First-principles data

Ca$_2$AgTeO$_6$ (P1) / r2SCAN shifted to the HSE06 gap / calculated onset above band gap: 0.10 eV / onset of direct absorption at 10 per μm: 2.06 eV / efficiency of an ideal solar cell 0.5 μm thick by direct absorption: 18.6 %
BiCdSe2Cl (C2/m) / r2SCAN+rVV10 shifted to the HSE06 gap / calculated onset above band gap: 0.52 eV / onset of direct absorption at 10 per μm: 2.79 eV / direct absorption at 589 nm: 0.044 per μm / efficiency of an ideal solar cell 0.5 μm thick by direct absorption: 10.8 %